Simulation summary

Ta3Ti2C5 (R-3m), neutral Ta-on-Ti antisite, 40-atom cell by r²SCAN -> average outward displacement of the defect's nearest neighbors 0.010 angstrom, maximum change in position of a host atom 0.025 angstrom
KCNSe (P2$_{1}$/c, No. 14), Na$_{\mathrm{K}}$ center, 1 of 8 replaced by HSE -> computed width of the largest electronic gap close to E$_{F}$ 4.655 eV, computed energy gap between occupied and unoccupied states 4.655 eV
Sc$_{7}$AlN$_{8}$ (Pmmm, No. 47), neutral Al$_{\mathrm{Sc}}$ center (site 4 of 4), 32 atoms/cell by DD-PBE0 -> computed width of the largest electronic gap close to E$_{F}$ 0.953 eV, computed energy gap between occupied and unoccupied states 0.953 eV
Ir5Rh4 (I4/mmm), (100) surface, 4.0 Å film by HSE -> computed energy gap 0.00 eV
BaAuIn$_{2}$Ge (I4mm, No. 107), (100) facet, 9.3 Å thick layer by r²SCAN -> workfunction 3.65 eV
HfZrSSe$_{3}$ (P$\bar{3}$m1, No. 164), neutral S$_{\mathrm{Se}}$ center (site 3 of 3), 48 atoms/cell by HSE06+D3(BJ) -> computed width of the largest electronic gap close to E$_{F}$ 0.974 eV, computed energy gap between occupied and unoccupied states 0.974 eV
Ta$_{2}$WSnS$_{8}$ (P1, No. 1), P$_{\mathrm{S}}$ center (site 4 of 8), 1 of 16 replaced by HSE12s -> electronic DOS in a window of about ±0.4 eV centered on the Fermi energy 0.229 states/eV per atom
LiBa$_{2}$PtO$_{6}$ (Fm$\bar{3}$m, No. 225), neutral v$_{\mathrm{Li}}$ center, 40 atoms/cell by WC -> electronic DOS in a window of about ±0.4 eV centered on the Fermi energy 0.761 states/eV per atom
Sn$_{5}$S$_{6}$Se$_{4}$, Cl$_{\mathrm{S}}$ center (site 2 of 3) in a sheet, 1 of 12 replaced by r²SCAN -> unit cell dimension a 3.758 angstrom, cell parameter along the b axis 32.41 angstrom, thickness between the outermost atoms 3.371 angstrom, mean dopant-site bond length (CN = 3) 2.782 angstrom, relative change in area per atom 0.711 %
InRhF$_{6}$ (R$\bar{3}$, No. 148), Co$_{\mathrm{Rh}}$ center, 1 of 4 replaced by B1WC -> computed energy gap between occupied and unoccupied states 0.967 eV, total spin moment m$_{s}$ of the cell 4 Bohr magnetons, largest local magnetic moment (spin contribution) 3.255 Bohr magnetons
ZrIrPdAl (F$\bar{4}$3m, No. 216) by r²SCAN -> unit cell dimension a 6.376 angstrom
Cu$_{5}$AuSn$_{2}$ (Amm2, No. 38), As$_{\mathrm{Sn}}$ center (site 2 of 2), 12.5% As-doped by r²SCAN -> unit cell dimension a 4.281 angstrom, cell parameter along the b axis 5.693 angstrom, c-axis length 9.791 angstrom, mean dopant-site bond length (CN = 12) 2.782 angstrom, lattice volume change on a per-atom basis -0.860 %
PdPbF6 (R-3), O substituting for F, 1 in 24 by HSE -> ΔE$_{sub}$ 3.00 eV
La$_{2}$PbI$_{2}$ (P$\bar{3}$m1, No. 164), two-dimensional (2D) nanosheet, 2 layers thick by r²SCAN+rVV10 -> hole conductivity effective mass (directional harmonic mean) 0.551 m0
Ag$_{2}$SiAs$_{2}$ (I$\bar{4}$2d, No. 122), (110) facet, 14.4 Å thick layer by HSE -> computed minimum direct band gap 1.520 eV
HfCoAl2 (Cmcm), (001) surface, 6.6 Å film by r²SCAN -> mean NN distance 2.453 angstrom, extent of the slab's atomic coordinates along the surface normal 5.782 angstrom, separation of the closest pair of atoms 2.374 angstrom
Au$_{5}$Cu$_{4}$Al (P4/mmm, No. 123), Hg$_{\mathrm{Au}}$ center (next to 2 Au and 8 Cu), 1 of 20 replaced by r²SCAN -> ΔE$_{sub}$ 0.43 eV
TaWMoSi6 (I4mm), (110) surface, 4.5 Å film by HSE (remark: doubtful: it includes the strain energy of another functional's geometry) -> γ$_{surf}$ 2.41 J/m²
BaSb$_{3}$ (C2/m, No. 12), Bi$_{\mathrm{Sb}}$ center (3-fold site), 1 of 24 replaced by GGA-PBEsol -> ΔE$_{sub}$ 0.10 eV
HgZnSe$_{2}$ (Cm, No. 8) by HSE -> formation energy from the elements -0.58 eV/atom
Mg3Zn5S8 (P3m1), neutral Zn vacancy (site 3 of 5), 48-atom cell, from the pure elements by r²SCAN -> formation energy E$_{f}$ 4.90 eV
La2GaSb4 (P-4m2), neutral B interstitial, 28-atom cell, from the pure elements by r²SCAN -> formation energy E$_{f}$ 2.88 eV
KCoCl$_{3}$ (P6$_{3}$/mmc, No. 194), (10$\bar{1}$0) facet, 5.9 Å thick layer by SCAN+rVV10 -> magnetic moment per atom 0.60 μB/atom
La$_{2}$YLuO$_{6}$ (P2$_{1}$/c, No. 14), neutral Lu$_{\mathrm{Y}}$ center, 40-atom supercell, elemental reference states by r²SCAN+D3(BJ) -> formation energy E$_{f}$ -0.08 eV
NbWTe4 (P-3m1), neutral vacant W site, 48-atom cell by mBEEF (remark: doubtful: the cells may differ in a second way, such as a distortion that only some of them made, so their differences needn't come from the stated change) -> electronic DOS in a window of about ±0.4 eV centered on the Fermi energy 0.572 states/eV per atom
Cr2AgS4 (I41/amd), Zn substituting for Ag, 1 in 4 by LDA (remark: doubtful: it includes the strain energy of another functional's geometry) -> ΔE$_{sub}$ -1.41 eV
gadolinium tantalate (P2/c, No. 13), Ir$_{\mathrm{Ta}}$ center, 1 of 4 replaced by r²SCAN (remark: doubtful: it includes the strain energy of another functional's geometry) -> ΔE$_{sub}$ 9.56 eV
Sr2ZnSi2O7 (P-421m), In substituting for Zn, 1 in 4 by r²SCAN+D3(BJ)-ATM -> total spin moment m$_{s}$ of the cell 1 Bohr magnetons, largest local magnetic moment (spin contribution) 0.164 Bohr magnetons
Au$_{2}$In$_{6}$Sn (P$\bar{3}$m1, No. 164) by r²SCAN+D3(BJ) (remark: doubtful) -> electronic DOS in a window of about ±0.4 eV centered on the Fermi energy 0.301 states/eV per atom
antimony selenide, two-dimensional (2D) nanosheet by LDA -> electron affinity 4.08 eV
MoGeSi (P4/nmm, No. 129) by r²SCAN -> electronic DOS in a window of about ±0.4 eV centered on the Fermi energy 0.124 states/eV per atom
Sc3CoAl5 (Amm2), neutral Sc-on-Al antisite (6-fold site), 36-atom cell, from the pure elements by HSE (remark: doubtful: it includes the strain energy of another functional's geometry) -> formation energy E$_{f}$ 0.90 eV